m-hafnium oxide, phosphorus dopant on an oxygen site (P_O), on the O site with 3 Hf neighbours at a mean 2.08 Å, net spin 1 μB at charge 0 and 0 μB at charge -1; HISS (remark: one charge is never the lowest (negative U); the host also self-traps holes; such values missed their lab check); emission FWHM at 0 K for hole capture in charge state -1: 0.51 eV